DFT results

Calculations on Sc10SnSiSe8 (space group P4/m) with r2SCAN meta-GGA yield a volume of 21.0 Å^3/atom. With DFT (PBEsol), we obtain for the (11-20) surface of Pt2CuIn4 (space group R-3m) (8.6 Å film) a near-Fermi-level density of states (DOS, window half-width ≈ 0.2 eV) of 0.435 states/eV per atom. With DFT (PBEsol), we obtain for the (111) face of MoO₂ (space group Fm3̄m, cubic) (d_slab = 8.5 Å) (remark: doubtful: two programs disagree under PBEsol) a calculated band gap E_g of 0.15 eV. With r2SCAN meta-GGA, we obtain for Ag on the Pb site (11-fold site) in Ba₃Pb₅ (space group Cmcm, orthorhombic) (site fraction 1/20) a ΔE_sub of 1.07 eV. Calculations on In on the Sn site in ZnSnBi₂ (space group I4̄2d, tetragonal) (site fraction 1/8) with HSE06 hybrid DFT (remark: doubtful: it includes the strain energy of another functional's geometry) yield a ΔE_sub of 0.00 eV. With SevenNet-l3i5 (machine-learned potential), we obtain for Ru4Ir5Co3 (space group P3m1) a stiffness matrix element C44 of 85.68 GPa and a polycrystalline Poisson's ratio ν (Hill average) of 0.348. Calculations on TiV₃C₂Ge₂ (space group P3m1, trigonal) with r2SCAN meta-GGA yield a lattice parameter along the a axis of 3.021 Å and a lattice parameter c of 12.24 Å. With MS-B86bl, we obtain for the (100) face of ThRh₂B₂C (space group I4/mmm, tetragonal) (d_slab = 5.8 Å) (remark: doubtful: it includes the strain energy of another functional's geometry) a surface energy of 2.28 J m-2.